Calculated properties

formula & case & functional & remark & result \\
\hline
interstitial H near the Si3N4/Si(111) interface & 5.8 Å into the Si from interface 1, bonded to 2 Si at charge +1, bonded to 1 Si at charge -1 & r2SCAN meta-GGA & one site in one model; the same calculation in HSE06 missed its lab check & effective U for charge state 0 0.02 eV \\
amorphous Ga2O3 & Ga atom (bonded to 4 O at 1.76 to 2.14 Å), defect-free, quenched sample 5 & r2SCAN with semicore states & such values missed their lab check; a learned potential made the glass & NQCC C_Q for Ga-71 42.9 MHz \\